First-principles data

At the rev-vdW-DF2 level, Ni(Me-amd)2 adsorbed on Al/Ni-terminated NiAl(110) precovered with 5.5 C2H5 per nm² (1.64 nm² cell, Me-amd: N,N'-dimethylacetamidinate) (remark: this method missed its lab check on clean surfaces; the layer rearranges into a lower form than its reference) shows an adsorption energy (negative values indicate binding) of -0.78 eV.
According to r2SCAN+rVV10//rev-vdW-DF2, Si2H6 on the (110) surface of molybdenum precovered with 3.6 bromine atoms per nm² (in-plane cell area 1.12 nm²) (remark: the same calculation in rev-vdW-DF2 missed its lab check on clean surfaces; an adsorbate has partly split; it may split as it lands) has an adsorption energy (negative values indicate binding) of -4.35 eV.
At the optB88-vdW//rev-vdW-DF2 level, Ir(MeCp)(cod) adsorbed on Ir(111) precovered with 5.6 CO per nm² (1.61 nm² cell, cod: 1,5-cyclooctadiene) (remark: the same calculation in rev-vdW-DF2 missed its lab check on clean surfaces) shows an adsorption energy (negative values indicate binding) of -1.35 eV and an adsorption energy difference from the bare surface (positive if weaker) of 0.02 eV.
According to RPBE-D3//r2SCAN+rVV10, aniline adsorbed on bare monoclinic ZrO2(001) (associative (non-dissociative) adsorption at 0.93 nm⁻²) (remark: the surface is metastable, as it has a lower form) has an E_ads (negative for stable adsorption) of -1.26 eV.
At the r2SCAN+rVV10 level, Ta(NtBu)(NEt2)3 adsorbed on bare bixbyite In2O3(111) (associative (non-dissociative) adsorption at 0.56 nm⁻²) (remark: not checked against measurements) shows an E_ads (negative for stable adsorption) of -2.64 eV.
According to r2SCAN+rVV10//rev-vdW-DF2, tmeda adsorbed on Al-terminated Ni2Al3(10-11) (tmeda: tetramethylethylenediamine) (remark: the same calculation in rev-vdW-DF2 missed its lab check) has an adsorption energy (negative values indicate binding) of -1.76 eV and a formation energy referenced to gas-phase CH4, NH3 and H2 of 4.72 eV.
At the r2SCAN+rVV10//rev-vdW-DF2 level, SiHCl3* on Mo3Si(110) (Si-terminated) with 8.9 Cl per nm² pre-adsorbed (in-plane cell area 1.35 nm²) (remark: the same calculation in rev-vdW-DF2 missed its lab check on clean surfaces) shows an adsorption energy (negative values indicate binding) of -0.41 eV.
At the r2SCAN+rVV10//rev-vdW-DF2 level, HCHO(ads) on Ru(0001) with an initial EtCp coverage of 1.9 per nm² (in-plane cell area 1.59 nm²) (remark: the same calculation in rev-vdW-DF2 missed its lab check on clean surfaces) shows an adsorption energy (negative values indicate binding) of -1.64 eV.
According to rev-vdW-DF2//r2SCAN+rVV10, HI on clean monoclinic HfO2(-111) (associative (non-dissociative) adsorption at 0.76 nm⁻²) (remark: not checked against measurements; at best metastable, as a reacted form is lower in r2SCAN+rVV10) has an E_ads (negative for stable adsorption) of -0.47 eV.
At the HSE06-D3//r2SCAN+rVV10 level, CF2 on the Si(100)-(2×1):Br surface, one Br on every dimer atom (associative (non-dissociative) adsorption at 0.85 nm⁻²) (remark: not checked against measurements; at best metastable, as a reacted form is lower in r2SCAN+rVV10) shows an E_ads (negative for stable adsorption) of -0.12 eV.
According to RPBE-D3//r2SCAN+rVV10, O2-adsorbed fluorinated α-Al2O3(0001) slab with 5.1 terminal and 5.1 bridging F per nm² (associative (non-dissociative) adsorption at 0.73 nm⁻²) (remark: not checked against measurements) has an E_ads (negative for stable adsorption) of -0.09 eV.
At the ωB97M-V//r2SCAN+rVV10 level, MeOH adsorbed on fluorinated anatase TiO2(001), with 4.7 terminal F per nm² (associative (non-dissociative) adsorption at 0.78 nm⁻²) (remark: not checked against measurements; the real surface's reconstruction is left out) shows an E_ads (negative for stable adsorption) of -1.22 eV.